First-principles data

Compound, Space group, System, Functional, Remark, Result
KBiS2, R-3m, neutral Bi vacancy, r²SCAN, -, total magnetic moment change ΔM upon vacancy formation 1 μB
MgFe2Ti2Sn(PO4)6, R3, -, r²SCAN+U, -, theoretical density 3.34 g/cm^3; energy above the convex hull of competing phases 53 meV per atom
Sn2 Th1 W1, #62, (010) face, r²SCAN+rVV10, -, work function φ 3.85 eV
Ba3TcO6, C2/m, -, r²SCAN, the magnetic order is undecided, total magnetic moment per atom 0.00 μ_B/atom
TiNi3-type ThPd3, -, -, r²SCAN, -, bulk modulus B 149 GPa
Ge64 Y1, #215, O interstitial, r²SCAN, -, excess volume of the cell with one added O atom over the pristine cell 13.4 Å^3; total magnetic moment of the cell with one extra O atom relative to the pristine cell 0.00 μB
In1 Sb1 Se1, #6, -, r²SCAN+rVV10, -, theoretical density 5.22 g/cm^3; energy above the convex hull of competing phases 28 meV per atom; cohesive energy (E_coh) 3.11 eV per atom
Ga8 Rh1 Sc2, #123, (101) face, r²SCAN, -, work function φ 4.13 eV